DFT results

[PBE] Z-phase CrTaN (P4/nmm): volume = 11.2 Å³ per atom
[r2SCAN+rVV10] Br₄MnTi (P3̄m1): maximum atomic magnetic moment μ_max = 4.49 Bohr magnetons, net magnetization = 0.00 T